First-principles data

ωB97M-V//r2SCAN+rVV10 predicts that the reaction O-[C4H12NSi]* + Hf(OtBu)4 → O-Hf(OtBu)3* + [C4H12NSi]OtBu (Hf(OtBu)4 = tetrakis(tert-butoxo)hafnium) at a full inhibitor layer of bis(dimethylamino)dimethylsilane (bound by SiMe2(NMe2)2 + H* → SiC4H12N* + C2H7N; 2.1 per nm²) on amorphous SiO2 with 4.1 OH per nm² (1.45 nm² cell) (remark: not checked against measurements; crowded by its periodic images; one patch of a glass that a learned potential made; the slab has a lower form) has an activation barrier (from the adsorbed state) of 2.65 eV.
HSE06 predicts that a Ga-site vacancy complexed with an interstitial H atom in Ga1 In1 O4 Zn1 (space group No. 10) (Ga and Zn ordered in rows, charge -1, spin 1/2, about C1 symmetry, nucleus: Ga with 5 O at 1.86 to 2.18 Å, 1.89 Å from the atom with the most spin) (remark: this charge is never the stable one; the isotropic part lacks core polarization) has a principal ⁶⁹Ga hyperfine value (smallest in size) of -89.0 MHz, a principal ⁶⁹Ga hyperfine value (middle in size) of -90.0 MHz and a principal ⁶⁹Ga hyperfine value (largest in size) of -92.2 MHz.
a collision-limit estimate on CCSD(T)//PBE0-D3(BJ) with Lindemann falloff gives the gas-phase reaction CH3C(CH3)NCCH → CH3C(CH2)NCCH + H (remark: not checked against measurements) a log10 of an upper bound on the rate constant in s⁻¹ (300 °C, in 100 Pa of N2) of -16.7.
scalar-relativistic MP2 gives an isolated Nb⁰–Cd⁰ atom pair (lowest-energy state found, with respect to the isolated atoms) (remark: not checked against measurements) an interaction energy (0.45 Å apart) of 3877.9 eV, an interaction energy (0.5 Å apart) of 2848.5 eV, an interaction energy (0.6 Å apart) of 1639.2 eV, an interaction energy (0.7 Å apart) of 971.2 eV, an interaction energy (0.8 Å apart) of 571.9 eV and an interaction energy (0.9 Å apart) of 345.2 eV.